Relaxed structures from a DFT study of the reaction N-H* + Zr(OMe)4 → N-Zr(OMe)3* + MeOH (first ligand exchange) on β-Si3N4(0001) with 6.0 NH2 and 6.0 NH per nm²

They can include metastable forms, forms that only their symmetry keeps from distorting, and reference structures, such as a clean host or a free molecule. Many lattices were held, and may come from another functional. Learned potentials proposed many of the starting structures, and made any amorphous part.

A slab (4 C, 57 H, 69 N, 4 O, 45 Si and 1 Zr atoms), relaxed in r2SCAN+rVV10 with the first 60 atoms held:
180
Lattice="13.1581 0 0 -6.5791 11.3953 0 0 0 27.5" pbc="T T F"
H 10.907 0.976 6
H 6.859 1.361 6
H 1.971 1.461 6
H 4.328 4.775 6
H 0.28 5.159 6
H 8.55 5.26 6
H -2.251 8.573 6
H 6.859 8.958 6
H 1.971 9.058 6
H 4.546 1.866 6.36
H -0.657 2.727 6.36
H 9.268 3.005 6.359
H -2.033 5.664 6.36
H 5.922 6.525 6.36
H 2.69 6.803 6.359
H 4.546 9.463 6.36
H -0.657 10.323 6.36
H -3.89 10.602 6.359
N 8.772 0 7.197
Si 10.487 0.212 7.197
Si 7.731 1.378 7.197
Si 1.52 2.207 7.197
N -0.203 2.392 7.197
N 4.609 2.426 7.197
N 8.752 2.779 7.197
N 2.193 3.798 7.197
Si 3.908 4.011 7.197
Si 1.152 5.177 7.197
Si 8.099 6.006 7.197
N -1.97 6.225 7.197
N 6.376 6.19 7.197
N 2.173 6.577 7.197
N -4.386 7.597 7.197
Si -2.672 7.809 7.197
Si 7.731 8.975 7.197
Si 1.52 9.804 7.197
N -0.203 9.989 7.197
N 4.609 10.023 7.197
N -4.406 10.375 7.197
N 4.386 0 8.649
N 10.985 1.02 8.649
N 1.97 1.372 8.649
N 6.782 1.406 8.649
Si 5.059 1.591 8.649
Si -1.152 2.42 8.649
Si 9.251 3.586 8.649
N -2.193 3.798 8.649
N 4.406 4.818 8.649
N 0.203 5.205 8.649
N 8.549 5.171 8.649
Si -1.52 5.39 8.649
Si 5.427 6.218 8.649
Si 2.672 7.384 8.649
N 4.386 7.597 8.649
N -2.173 8.617 8.649
N 1.97 8.969 8.649
N 6.782 9.003 8.649
Si 5.059 9.188 8.649
Si -1.152 10.017 8.649
Si -3.908 11.183 8.649
N 8.77 0.001 10.122
Si 10.489 0.206 10.102
Si 7.737 1.393 10.105
Si 1.504 2.207 10.102
N -0.22 2.39 10.096
N 4.618 2.409 10.097
N 8.76 2.794 10.092
N 2.193 3.797 10.129
Si 3.914 3.994 10.101
Si 1.159 5.187 10.1
Si 8.087 6.007 10.101
N -1.96 6.214 10.094
N 6.361 6.189 10.094
N 2.182 6.588 10.091
N -4.386 7.597 10.127
Si -2.666 7.798 10.102
Si 7.74 8.985 10.101
Si 1.507 9.808 10.094
N -0.22 9.985 10.099
N 4.615 10.012 10.099
N -4.4 10.39 10.096
Si 2.673 7.397 11.547
N 1.964 8.975 11.544
N 10.973 1.014 11.553
N 1.951 1.377 11.556
N 6.801 1.418 11.561
Si 5.085 1.585 11.562
Si -1.167 2.409 11.558
Si 9.25 3.603 11.553
N -2.19 3.804 11.645
N 4.41 4.798 11.553
N 0.216 5.22 11.554
N 8.535 5.178 11.553
Si -1.504 5.389 11.555
Si 5.418 6.2 11.552
N 4.391 7.593 11.648
N -2.179 8.601 11.558
N 6.798 9.002 11.557
Si 5.078 9.182 11.553
Si -1.166 10 11.559
Si -3.911 11.201 11.556
N -2.191 11.393 11.656
N -0.162 2.414 12.941
N 4.56 2.45 12.94
N 8.753 2.734 12.927
N 6.423 6.208 12.935
N -2.01 6.257 12.939
N 2.189 6.513 12.931
N -0.156 9.974 12.94
N 4.584 10.07 12.924
N -4.413 10.33 12.939
Si 10.478 0.24 13.027
Si 7.726 1.377 13.043
Si 1.533 2.209 13.019
Si 3.896 4.02 13.015
Si 1.141 5.157 13.016
Si 8.119 5.998 13.021
Si -2.681 7.825 13.025
Si 7.731 8.958 13.014
Si 1.537 9.829 12.988
N 8.773 0 13.157
N 2.191 3.798 13.176
N 8.768 7.591 13.179
H 4.132 1.82 13.619
H 9.475 2.724 13.647
H -0.506 3.08 13.635
H -2.411 5.621 13.63
H 2.965 6.417 13.59
H 6.044 6.833 13.643
H -3.651 10.276 13.618
H -0.544 10.513 13.709
H 4.74 9.559 13.784
H 1.657 7.94 14.268
N 2.107 1.384 14.428
N 4.331 4.932 14.421
N 0.15 5.106 14.429
N 8.671 5.172 14.43
N -2.285 8.725 14.441
N 1.955 8.909 14.434
N 10.901 1.099 14.453
N 6.846 1.421 14.498
H -0.5 5.873 14.549
H 2.971 8.851 14.506
N 6.75 8.942 14.456
H 1.798 0.431 14.566
H 11.875 1.317 14.61
H 6.032 2.01 14.576
H 8.347 4.229 14.599
H 5.318 5.073 14.589
H -1.334 8.941 14.709
H 6.393 9.837 14.771
H 6.816 0.606 15.099
H 7.209 8.482 15.233
H 10.455 0.709 15.276
H 2.036 1.925 15.281
H 3.859 4.634 15.265
H 0.687 4.973 15.278
H 8.684 5.721 15.279
H -2.84 8.487 15.252
H -2.012 11.146 16.027
O -0.132 10.304 16.082
O 3.359 10.191 16.557
Zr 1.534 9.373 16.733
C -1.23 10.88 16.751
O 1.412 7.416 16.901
H 11.28 0.162 17.333
H 5.646 0.398 17.286
H 5.258 9.871 17.303
H 0.307 5.795 17.527
H -1.666 10.187 17.484
C 4.379 10.513 17.462
H 2.071 5.626 17.674
C 1.235 6.334 17.763
H 4.056 10.391 18.505
O 1.276 9.829 18.604
H 1.178 6.658 18.811
C 1.037 10.296 19.894
H 0.028 10.72 19.975
H 1.755 11.08 20.167
H 1.124 9.483 20.626

A slab (3 C, 53 H, 69 N, 3 O, 45 Si and 1 Zr atoms), relaxed in r2SCAN+rVV10 with the first 60 atoms held:
174
Lattice="13.1581 0 0 -6.5791 11.3953 0 0 0 27.5" pbc="T T F"
H 10.907 0.976 6
H 6.859 1.361 6
H 1.971 1.461 6
H 4.328 4.775 6
H 0.28 5.159 6
H 8.55 5.26 6
H -2.251 8.573 6
H 6.859 8.958 6
H 1.971 9.058 6
H 4.546 1.866 6.36
H -0.657 2.727 6.36
H 9.269 3.005 6.359
H -2.033 5.664 6.36
H 5.922 6.525 6.36
H 2.689 6.803 6.359
H 4.546 9.463 6.36
H -0.657 10.323 6.36
H -3.89 10.602 6.359
N 8.772 0 7.197
Si 10.487 0.212 7.197
Si 7.731 1.379 7.197
Si 1.52 2.207 7.197
N -0.203 2.392 7.197
N 4.609 2.426 7.197
N 8.752 2.779 7.197
N 2.193 3.798 7.197
Si 3.908 4.011 7.197
Si 1.152 5.177 7.197
Si 8.099 6.006 7.197
N -1.97 6.225 7.197
N 6.376 6.191 7.197
N 2.173 6.577 7.197
N -4.386 7.597 7.197
Si -2.672 7.809 7.197
Si 7.731 8.975 7.197
Si 1.52 9.804 7.197
N -0.203 9.989 7.197
N 4.609 10.023 7.197
N -4.406 10.375 7.197
N 4.386 0 8.649
N 10.985 1.02 8.649
N 1.97 1.372 8.649
N 6.783 1.406 8.649
Si 5.059 1.591 8.649
Si -1.152 2.42 8.649
Si 9.251 3.586 8.649
N -2.193 3.799 8.649
N 4.406 4.818 8.649
N 0.203 5.205 8.649
N 8.549 5.171 8.649
Si -1.52 5.389 8.649
Si 5.427 6.218 8.649
Si 2.672 7.384 8.649
N 4.386 7.597 8.649
N -2.173 8.617 8.649
N 1.97 8.969 8.649
N 6.782 9.003 8.649
Si 5.059 9.188 8.649
Si -1.152 10.017 8.649
Si -3.908 11.183 8.649
Si 10.492 0.197 10.087
Si 7.739 1.388 10.097
Si 1.508 2.207 10.102
N -0.216 2.4 10.094
N 4.61 2.408 10.093
N 8.756 2.795 10.094
N 2.194 3.797 10.128
Si 3.913 3.997 10.1
Si 1.162 5.188 10.1
Si 8.087 6.011 10.097
N -1.959 6.214 10.095
N 6.362 6.188 10.096
N 2.183 6.59 10.095
N -4.385 7.6 10.123
Si -2.665 7.799 10.101
Si 7.731 8.985 10.102
Si 1.509 9.804 10.097
N -0.217 9.985 10.097
N 4.621 10.009 10.106
N -4.403 10.389 10.098
N 2.192 11.394 10.115
N 10.956 1.05 11.516
N 6.789 1.42 11.545
Si -1.166 2.421 11.549
Si 9.247 3.611 11.546
N 8.535 5.183 11.55
N 1.968 8.973 11.549
N 1.948 1.374 11.559
Si 5.07 1.576 11.55
N 4.409 4.797 11.555
N 0.222 5.222 11.558
Si -1.496 5.394 11.557
Si 5.41 6.209 11.552
Si 2.678 7.398 11.555
N 4.389 7.597 11.647
N -2.162 8.596 11.556
N 6.791 8.99 11.558
Si 5.064 9.205 11.609
Si -1.153 9.996 11.565
Si -3.919 11.194 11.564
N -2.193 3.812 11.653
N -2.194 11.382 11.657
Si 10.469 0.21 12.938
N -0.175 2.405 12.947
N 4.569 2.437 12.934
N 8.722 2.752 12.93
N 6.42 6.203 12.937
N -1.992 6.256 12.948
Si 7.712 1.373 13.006
Si 1.527 2.204 13.023
Si 3.899 4.003 13.011
Si 1.153 5.164 13.02
Si 8.116 6.001 13.014
N 2.189 6.529 12.951
Si -2.67 7.821 13.018
Si 7.738 8.936 12.994
Si 1.567 9.821 12.999
N -0.14 9.989 12.951
N 4.609 10.083 12.978
N -4.431 10.325 12.952
N 8.764 0.023 13.107
N -4.37 7.578 13.142
N 2.191 3.794 13.167
H 4.156 1.806 13.621
H -0.494 3.106 13.619
H -2.392 5.618 13.635
H 2.975 6.448 13.601
H -3.677 10.292 13.641
H -0.477 10.674 13.629
H 9.403 2.842 13.676
H 5.939 6.635 13.721
N 6.752 1.272 14.433
N 2.096 1.391 14.436
N 4.331 4.87 14.432
N 0.153 5.081 14.429
N 8.652 5.185 14.445
N -2.265 8.732 14.426
N 2.196 9.052 14.433
N 10.931 0.837 14.491
H 2.013 8.054 14.477
N 6.809 8.944 14.488
H 1.714 0.477 14.642
H 11.845 1.264 14.581
H 6.071 1.992 14.626
H -0.488 5.847 14.584
H -1.29 8.939 14.595
H 8.23 4.29 14.655
H 5.299 5.014 14.675
H 6.835 8.053 14.976
H 10.252 1.268 15.103
H 7.198 9.629 15.143
Zr 4.624 9.756 15.144
H 7.231 0.957 15.267
H 2.098 1.969 15.267
H 3.776 4.671 15.251
H 0.655 4.849 15.277
H 8.681 5.771 15.27
H -2.742 8.452 15.273
H 1.891 9.497 15.298
O 4.652 7.83 15.745
H 2.918 6.741 16.08
O 6.08 10.707 16.238
H 0.076 1.27 16.552
C 3.804 7.132 16.608
O 3.292 10.338 16.574
C 12.669 0.455 17.035
H 4.327 6.27 17.049
H 11.658 0.835 17.24
H 3.445 7.763 17.431
H -0.008 0.252 18.003
C 3.296 10.419 17.968
H 9.67 0.049 18.31
H 2.52 9.772 18.403
H 4.262 10.115 18.4

A slab (3 C, 53 H, 69 N, 3 O, 45 Si and 1 Zr atoms), relaxed in r2SCAN+rVV10 with the first 60 atoms held:
174
Lattice="13.1581 0 0 -6.5791 11.3953 0 0 0 27.5" pbc="T T F"
H 10.907 0.976 6
H 6.859 1.361 6
H 1.971 1.461 6
H 4.328 4.775 6
H 0.28 5.159 6
H 8.55 5.26 6
H -2.251 8.573 6
H 6.859 8.958 6
H 1.971 9.058 6
H 4.546 1.866 6.36
H -0.657 2.727 6.36
H 9.269 3.005 6.359
H -2.033 5.664 6.36
H 5.922 6.525 6.36
H 2.689 6.803 6.359
H 4.546 9.463 6.36
H -0.657 10.323 6.36
H -3.89 10.602 6.359
N 8.772 0 7.197
Si 10.487 0.212 7.197
Si 7.731 1.379 7.197
Si 1.52 2.207 7.197
N -0.203 2.392 7.197
N 4.609 2.426 7.197
N 8.752 2.779 7.197
N 2.193 3.798 7.197
Si 3.908 4.011 7.197
Si 1.152 5.177 7.197
Si 8.099 6.006 7.197
N -1.97 6.225 7.197
N 6.376 6.191 7.197
N 2.173 6.577 7.197
N -4.386 7.597 7.197
Si -2.672 7.809 7.197
Si 7.731 8.975 7.197
Si 1.52 9.804 7.197
N -0.203 9.989 7.197
N 4.609 10.023 7.197
N -4.406 10.375 7.197
N 4.386 0 8.649
N 10.985 1.02 8.649
N 1.97 1.372 8.649
N 6.783 1.406 8.649
Si 5.059 1.591 8.649
Si -1.152 2.42 8.649
Si 9.251 3.586 8.649
N -2.193 3.799 8.649
N 4.406 4.818 8.649
N 0.203 5.205 8.649
N 8.549 5.171 8.649
Si -1.52 5.389 8.649
Si 5.427 6.218 8.649
Si 2.672 7.384 8.649
N 4.386 7.597 8.649
N -2.173 8.617 8.649
N 1.97 8.969 8.649
N 6.782 9.003 8.649
Si 5.059 9.188 8.649
Si -1.152 10.017 8.649
Si -3.908 11.183 8.649
N 8.772 0 10.115
Si 10.494 0.197 10.091
Si 7.74 1.389 10.098
Si 1.508 2.208 10.103
N -0.217 2.398 10.095
N 4.614 2.41 10.094
N 8.758 2.794 10.095
N 2.194 3.797 10.122
Si 3.913 3.998 10.105
Si 1.162 5.185 10.099
Si 8.087 6.011 10.097
N -1.959 6.213 10.096
N 6.361 6.186 10.097
N 2.182 6.588 10.093
N -4.385 7.6 10.123
Si -2.665 7.798 10.1
Si 7.733 8.986 10.101
Si 1.508 9.807 10.094
N -0.217 9.988 10.095
N 4.62 10.008 10.106
N -4.402 10.39 10.099
N 10.962 1.042 11.526
N 6.794 1.417 11.548
Si 9.251 3.608 11.549
N 8.54 5.182 11.549
Si 2.678 7.4 11.546
N 1.969 8.974 11.542
N 1.95 1.378 11.559
Si 5.075 1.582 11.553
Si -1.162 2.417 11.553
N 4.403 4.796 11.563
N 0.224 5.221 11.556
Si -1.494 5.394 11.557
Si 5.409 6.2 11.552
N 4.388 7.592 11.648
N -2.162 8.599 11.554
N 6.791 8.993 11.555
Si 5.065 9.198 11.603
Si -1.157 10.002 11.56
Si -3.918 11.2 11.563
N -2.189 3.81 11.656
N -2.194 11.388 11.655
N 4.586 2.445 12.938
N 8.729 2.748 12.934
N 6.43 6.213 12.93
N -1.985 6.259 12.946
N 2.175 6.534 12.941
N -0.144 9.996 12.943
N -4.433 10.33 12.949
Si 10.476 0.203 12.951
Si 7.717 1.37 13.011
Si 1.534 2.207 13.028
N -0.17 2.398 12.95
Si 3.901 4.002 13.039
Si 1.151 5.16 13.019
Si 8.124 6.003 13.012
Si -2.663 7.824 13.018
Si 7.744 8.938 12.986
Si 1.559 9.819 12.989
N 4.6 10.065 12.976
N 8.771 0.016 13.116
N -4.363 7.581 13.142
N 2.192 3.8 13.154
H 4.202 1.814 13.642
H -0.498 3.084 13.632
H -2.376 5.622 13.64
H 2.9 6.587 13.65
H -3.685 10.306 13.643
H -0.478 10.68 13.624
H 9.412 2.834 13.679
H 5.953 6.636 13.72
N 6.762 1.269 14.441
N 2.103 1.406 14.443
N 0.164 5.083 14.434
N 8.653 5.191 14.445
N -2.259 8.734 14.426
N 2.155 9.033 14.424
N 10.954 0.795 14.513
N 4.424 4.667 14.533
H 1.904 8.056 14.519
N 6.815 8.93 14.482
H 11.871 1.213 14.617
H 5.422 4.812 14.616
H -0.474 5.847 14.607
H -1.286 8.947 14.598
H 1.73 0.5 14.687
H 6.089 1.992 14.652
H 8.247 4.291 14.661
H 3.947 5.434 14.988
H 6.98 8.066 14.991
Zr 4.567 9.672 15.116
H 7.14 9.67 15.113
H 10.284 1.18 15.165
H 7.247 0.944 15.268
H 2.213 1.998 15.255
H 0.662 4.817 15.274
H 8.71 5.774 15.271
H -2.739 8.461 15.273
H 1.9 9.539 15.274
O 4.492 7.738 15.701
H 6.033 6.457 16.257
O 5.986 10.509 16.33
O 3.234 10.394 16.51
C 5.239 7.09 16.695
H -0.104 1.052 16.845
C 12.527 0.17 17.245
H 4.603 6.425 17.295
H 5.723 7.802 17.38
H 11.496 0.468 17.479
H 2.617 8.844 17.752
C 3.114 9.828 17.785
H 6.447 11.283 18.182
H 4.095 9.677 18.266
H 2.523 10.48 18.445

A slab (3 C, 53 H, 69 N, 3 O, 45 Si and 1 Zr atoms), relaxed in r2SCAN+rVV10 with the first 60 atoms held:
174
Lattice="13.1581 0 0 -6.5791 11.3953 0 0 0 27.5" pbc="T T F"
H 10.907 0.976 6
H 6.859 1.361 6
H 1.971 1.461 6
H 4.328 4.775 6
H 0.28 5.159 6
H 8.55 5.26 6
H -2.251 8.573 6
H 6.859 8.958 6
H 1.971 9.058 6
H 4.546 1.866 6.36
H -0.657 2.727 6.36
H 9.269 3.005 6.359
H -2.033 5.664 6.36
H 5.922 6.525 6.36
H 2.689 6.803 6.359
H 4.546 9.463 6.36
H -0.657 10.323 6.36
H -3.89 10.602 6.359
N 8.772 0 7.197
Si 10.487 0.212 7.197
Si 7.731 1.379 7.197
Si 1.52 2.207 7.197
N -0.203 2.392 7.197
N 4.609 2.426 7.197
N 8.752 2.779 7.197
N 2.193 3.798 7.197
Si 3.908 4.011 7.197
Si 1.152 5.177 7.197
Si 8.099 6.006 7.197
N -1.97 6.225 7.197
N 6.376 6.191 7.197
N 2.173 6.577 7.197
N -4.386 7.597 7.197
Si -2.672 7.809 7.197
Si 7.731 8.975 7.197
Si 1.52 9.804 7.197
N -0.203 9.989 7.197
N 4.609 10.023 7.197
N -4.406 10.375 7.197
N 4.386 0 8.649
N 10.985 1.02 8.649
N 1.97 1.372 8.649
N 6.783 1.406 8.649
Si 5.059 1.591 8.649
Si -1.152 2.42 8.649
Si 9.251 3.586 8.649
N -2.193 3.799 8.649
N 4.406 4.818 8.649
N 0.203 5.205 8.649
N 8.549 5.171 8.649
Si -1.52 5.389 8.649
Si 5.427 6.218 8.649
Si 2.672 7.384 8.649
N 4.386 7.597 8.649
N -2.173 8.617 8.649
N 1.97 8.969 8.649
N 6.782 9.003 8.649
Si 5.059 9.188 8.649
Si -1.152 10.017 8.649
Si -3.908 11.183 8.649
N 8.773 -0.001 10.119
Si 10.495 0.196 10.091
Si 7.74 1.389 10.098
Si 1.508 2.208 10.102
N -0.217 2.398 10.094
N 4.616 2.41 10.094
N 8.759 2.795 10.096
N 2.194 3.797 10.123
Si 3.914 3.998 10.105
Si 1.162 5.185 10.098
Si 8.086 6.011 10.098
N -1.96 6.214 10.095
N 6.362 6.185 10.096
N 2.181 6.588 10.091
N -4.386 7.601 10.125
Si -2.665 7.799 10.101
Si 7.731 8.987 10.101
Si 1.508 9.806 10.094
N -0.217 9.988 10.094
N 4.619 10.006 10.108
N -4.402 10.39 10.098
N 10.966 1.036 11.529
Si 9.25 3.611 11.548
Si 2.678 7.399 11.543
N 1.966 8.973 11.543
N 1.951 1.378 11.558
N 6.798 1.417 11.551
Si 5.077 1.581 11.552
Si -1.163 2.416 11.553
N 4.406 4.793 11.563
N 0.223 5.223 11.556
N 8.538 5.184 11.552
Si -1.495 5.394 11.557
Si 5.409 6.199 11.552
N 4.388 7.589 11.642
N -2.161 8.599 11.554
N 6.79 8.998 11.556
Si 5.061 9.195 11.607
Si -1.156 10.003 11.559
Si -3.916 11.201 11.56
N -2.19 3.81 11.655
N -2.192 11.389 11.652
N -0.166 2.406 12.946
N 4.584 2.441 12.937
N 8.732 2.748 12.932
N 6.426 6.217 12.933
N -1.992 6.259 12.945
N 2.185 6.524 12.935
N -0.142 10.005 12.941
N -4.427 10.333 12.946
Si 10.485 0.192 12.955
Si 7.72 1.371 13.015
Si 1.536 2.207 13.026
Si 3.904 3.999 13.038
Si 1.153 5.157 13.016
Si 8.119 6.008 13.013
Si -2.667 7.826 13.018
Si 7.741 8.947 12.989
Si 1.56 9.82 12.991
N 4.583 10.046 12.987
N 8.776 0.017 13.137
N -4.369 7.586 13.148
N 2.194 3.798 13.155
H 4.193 1.811 13.637
H -0.491 3.096 13.627
H -2.383 5.622 13.638
H 2.928 6.557 13.629
H -3.677 10.304 13.639
H -0.477 10.69 13.621
H 9.393 2.868 13.69
H 5.955 6.664 13.714
N 6.756 1.284 14.44
N 2.104 1.406 14.441
N 0.163 5.087 14.43
N 8.648 5.19 14.446
H 1.894 8.002 14.433
N -2.256 8.736 14.424
N 2.134 8.988 14.41
N 11.018 0.782 14.506
H 11.958 1.166 14.53
N 4.427 4.664 14.532
N 6.803 8.967 14.473
H 6.074 2.007 14.627
H 5.424 4.821 14.603
H -0.478 5.851 14.593
H -1.282 8.947 14.59
H 1.742 0.495 14.678
H 8.218 4.301 14.665
H 3.952 5.437 14.98
H 6.973 8.123 15.014
H 10.399 1.333 15.085
Zr 4.509 9.653 15.144
H 7.109 9.725 15.089
H 7.238 0.987 15.278
H 2.193 1.998 15.257
H 0.664 4.839 15.274
H 8.695 5.778 15.269
H -2.733 8.463 15.273
H 1.839 9.431 15.277
O 4.502 7.692 15.642
H 6.09 6.482 16.225
O 5.944 10.402 16.394
O 3.175 10.371 16.479
C 5.243 7.055 16.647
H 9.322 0.983 16.787
H 11.927 0.808 17.233
H 4.622 6.336 17.197
H 1.453 11.231 17.205
C 2.549 11.369 17.198
H 5.658 7.77 17.372
C 5.841 11.254 17.495
H 0.261 0.1 17.884
H 2.875 11.392 18.248
H 5.261 10.799 18.31

A slab (3 C, 53 H, 69 N, 3 O, 45 Si and 1 Zr atoms), relaxed in r2SCAN+rVV10 with the first 60 atoms held:
174
Lattice="13.1581 0 0 -6.5791 11.3953 0 0 0 27.5" pbc="T T F"
H 10.907 0.976 6
H 6.859 1.361 6
H 1.971 1.461 6
H 4.328 4.775 6
H 0.28 5.159 6
H 8.55 5.26 6
H -2.251 8.573 6
H 6.859 8.958 6
H 1.971 9.058 6
H 4.546 1.866 6.36
H -0.657 2.727 6.36
H 9.268 3.005 6.359
H -2.033 5.664 6.36
H 5.922 6.525 6.36
H 2.69 6.803 6.359
H 4.546 9.463 6.36
H -0.657 10.323 6.36
H -3.89 10.602 6.359
N 8.772 0 7.197
Si 10.487 0.212 7.197
Si 7.731 1.378 7.197
Si 1.52 2.207 7.197
N -0.203 2.392 7.197
N 4.609 2.426 7.197
N 8.752 2.779 7.197
N 2.193 3.798 7.197
Si 3.908 4.011 7.197
Si 1.152 5.177 7.197
Si 8.099 6.006 7.197
N -1.97 6.225 7.197
N 6.376 6.19 7.197
N 2.173 6.577 7.197
N -4.386 7.597 7.197
Si -2.672 7.809 7.197
Si 7.731 8.975 7.197
Si 1.52 9.804 7.197
N -0.203 9.989 7.197
N 4.609 10.023 7.197
N -4.406 10.375 7.197
N 4.386 0 8.649
N 10.985 1.02 8.649
N 1.97 1.372 8.649
N 6.782 1.406 8.649
Si 5.059 1.591 8.649
Si -1.152 2.42 8.649
Si 9.251 3.586 8.649
N -2.193 3.798 8.649
N 4.406 4.818 8.649
N 0.203 5.205 8.649
N 8.549 5.171 8.649
Si -1.52 5.39 8.649
Si 5.427 6.218 8.649
Si 2.672 7.384 8.649
N 4.386 7.597 8.649
N -2.173 8.617 8.649
N 1.97 8.969 8.649
N 6.782 9.003 8.649
Si 5.059 9.188 8.649
Si -1.152 10.017 8.649
Si -3.908 11.183 8.649
N 8.772 0.001 10.116
Si 10.491 0.2 10.097
Si 7.737 1.388 10.098
Si 1.504 2.209 10.1
N -0.22 2.4 10.093
N 4.616 2.412 10.096
N 8.756 2.792 10.097
N 2.191 3.798 10.128
Si 3.912 3.996 10.101
Si 1.157 5.188 10.102
Si 8.086 6.006 10.101
N -1.961 6.216 10.098
N 6.36 6.187 10.096
N 2.187 6.583 10.094
N -4.384 7.595 10.123
Si -2.663 7.805 10.103
Si 7.742 8.984 10.097
Si 1.503 9.807 10.088
N -0.221 9.986 10.107
N 4.622 10.012 10.094
N -4.401 10.389 10.096
N 10.994 1.006 11.545
N 6.787 1.405 11.55
Si 2.679 7.396 11.549
N 2.008 8.979 11.518
Si 5.082 9.179 11.546
N 1.949 1.38 11.555
Si 5.069 1.579 11.556
Si -1.171 2.417 11.55
Si 9.233 3.597 11.565
N 4.41 4.793 11.558
N 0.214 5.222 11.558
N 8.525 5.171 11.556
Si -1.506 5.393 11.563
Si 5.419 6.195 11.558
N -2.188 8.616 11.559
N 6.8 9.011 11.551
Si -1.139 10.004 11.609
Si -3.906 11.202 11.551
N -2.194 11.393 11.646
N 10.953 3.805 11.657
N 4.397 7.59 11.654
N -0.175 2.423 12.934
N 6.412 6.195 12.948
N 2.17 6.545 12.947
Si 1.524 9.82 12.941
N 4.6 10.06 12.931
N -4.412 10.329 12.937
Si 10.491 0.229 13.006
Si 7.722 1.328 13
Si 1.516 2.218 13.011
N 4.559 2.437 12.952
N 8.721 2.722 12.951
Si 3.895 4.016 13.02
Si 1.144 5.172 13.022
Si 8.107 5.999 13.018
N -2.003 6.27 12.952
Si -2.709 7.821 12.994
Si 7.72 8.965 13.014
N -0.154 9.959 12.981
N 8.748 7.592 13.142
N 2.217 11.388 13.109
N 2.189 3.802 13.167
H 4.096 1.796 13.601
H 9.486 2.669 13.626
H -0.514 3.097 13.621
H -2.412 5.633 13.638
H 2.936 6.471 13.619
H 6.061 6.861 13.635
H 4.332 9.425 13.674
H -3.797 10.529 13.721
N 10.886 1.113 14.431
N 6.742 1.169 14.434
N 2.049 1.408 14.431
N 4.323 4.924 14.43
N 0.154 5.088 14.435
N 8.692 5.191 14.426
N 6.748 8.913 14.447
H 5.97 1.829 14.477
N -2.238 8.618 14.489
N 1.833 9.104 14.494
H 11.851 1.344 14.621
H 8.387 4.241 14.587
H 5.308 5.096 14.584
H -0.451 5.873 14.634
H 1.748 8.098 14.581
H 6.177 9.723 14.648
H 1.691 0.496 14.67
H -3.023 9.037 14.98
H -1.837 7.937 15.141
H 2.542 9.477 15.109
Zr -0.448 10.106 15.149
H 10.377 0.856 15.267
H 7.281 1.212 15.299
H 2.157 1.985 15.252
H 3.871 4.605 15.278
H 0.654 4.805 15.268
H 8.678 5.739 15.276
H 7.244 8.607 15.275
O -2.133 11.042 15.745
H 4.381 1.691 16.09
O -0.356 8.373 16.248
C 4.267 0.726 16.612
H 1.015 6.871 16.594
O 0.714 10.972 16.582
H 3.258 0.708 17.049
C 0.623 7.795 17.054
H 1.479 8.463 17.225
H 4.991 0.714 17.438
H 0.213 7.523 18.038
C 0.796 10.92 17.975
H 1.784 10.563 18.305
H 7.228 0.522 18.417
H 0.041 10.248 18.412
